According to r²SCAN, fluorite-type BaCl₂ has a r2SCAN gap without the coupling of 6.09 eV. According to r²SCAN, C₆H₃KN₈O₉ (P1̄, no. 2) has a r2SCAN gap without the coupling of 2.22 eV. At the r²SCAN level, C₁₂H₁₄N₂O₂S₂ (P1̄, no. 2) shows a r2SCAN gap without the coupling of 2.96 eV. At the r²SCAN level, C₁₀H₈N₂S₂ (P2₁/c, no. 14) shows a r2SCAN gap without the coupling of 2.96 eV.